Calculated properties

| crystal | case | functional | remark | initial-state ΔBE(Ga 1s) vs. the Ga mean in the defect-free film [eV] | initial-state Ga 1s core-level binding energy shift relative to the same atom in the defect-free structure [eV] |
|---|---|---|---|---|---|
| a-InGaZnO4 obtained at a quenching rate of 270 K ps⁻¹ | Ga atom (bonded to 4 O; 3.52 Å from the defect) at interstitial H (charge -1; as a hydroxyl; nearest metals Zn at 2.4 Å, Ga at 2.4 Å, Ga at 2.5 Å, In at 2.7 Å and Zn at 2.7 Å) | r2SCAN | not checked against measurements; a learned potential made the glass; the structure isn't a minimum in HSE06; it may ionize in a larger cell; metals trap two of the electrons, and in HSE06 such forms are almost never as stable as charge +1; without the cell's charged background, about 0.2 eV higher per unit of positive charge; with the core hole its sign may differ | 0.00 | 0.03 |